First-principles data

monoclinic Sc4SbBi3 in P2/c by LDA (remark: doubtful: it includes the strain energy of another functional's geometry) => ΔH_f -0.9 eV per atom
orthorhombic intermetallic Ti2Au2AlIn in Amm2 by PBEsol => Hill-averaged shear modulus G_H 54.50 GPa, E_VRH 144.3 GPa, energy relative to the composition-weighted average of TiAuAl and TiAuIn in their P63/mmc forms 22.81 meV/atom, ν_VRH 0.325, longitudinal wave speed c_L in a polycrystal 4.521 km/s, polycrystalline transverse sound velocity 2.305 km/s
RbCoBiCl6 in P312 by LDA (remark: doubtful: the gap is so narrow that the bands may be crossed or inverted) => calculated energy gap 0.0 eV
orthorhombic Zr2BN in Cmcm by PET-OMat-S (machine-learned potential) => V/N 13 Å³/atom
rhombohedral intermetallic PdAuIn in R-3m, (11-20) surface, 4.4 Å film by HSEsol+SOC (remark: doubtful: it includes the strain energy of another functional's geometry) => γ_surf 0.9 J/m2
hexagonal copper germanide CuGe in P63/mmc, (11-20) surface, 11.3 Å film by r2SCAN => density of states N(E) averaged over approximately E_F ± 0.2 eV 0.369 states/eV per atom
Ca2HgI4 in R-3m, neutral Ca vacancy, 28-atom cell by DSH (remark: doubtful) => calculated widest band gap in the vicinity of the Fermi level 2.569 eV
tetragonal intermetallic ZrIn2Ga in I4/mmm by r2SCAN => density of states N(E) averaged over approximately E_F ± 0.4 eV 0.297 states/eV per atom
monoclinic Bi2Sb2Se3Te3 in P2/m, atomically thin sheet, 2 layers by HISS+SOC => calculated minimum direct band gap 0.284 eV
rhombohedral intermetallic Mg3Zr2 in R-3m, Hf substitutional on Zr, 1 in 14 by TM => density of states N(E) averaged over approximately E_F ± 0.4 eV 0.758 states/eV per atom
cubic platinum bismuth arsenide PtBiAs in P213 by LDA => V/N 21 Å³/atom
rhombohedral Y4C2Te in R-3m, (11-20) surface, 9.2 Å film by r2SCAN => density of states N(E) averaged over approximately E_F ± 0.2 eV 0.399 states/eV per atom
monoclinic intermetallic V2MnPd6 in C2/m, (100) surface, 8.1 Å film by PBEsol (remark: doubtful) => density of states N(E) averaged over approximately E_F ± 0.2 eV 0.860 states/eV per atom, electron spin polarization in an energy window around E_F -51.12 %, highest spin magnetic moment among all atomic sites 3.022 Bohr magnetons
Pt11In5 in P2/m, neutral Pt vacancy (site 6 of 7), 32-atom cell by GAM => density of states N(E) averaged over approximately E_F ± 0.4 eV 0.456 states/eV per atom
cubic palladium diselenide, Zn substitutional on Pd, 1 in 8 by r²SCAN+SOC => density of states N(E) averaged over approximately E_F ± 0.4 eV 0.537 states/eV per atom
TiNb3C2N2 in I4/mmm, Sb substituting for Nb (next to 2 C and 4 N), 1 in 12 by r²SCAN+SOC => density of states N(E) averaged over approximately E_F ± 0.4 eV 0.375 states/eV per atom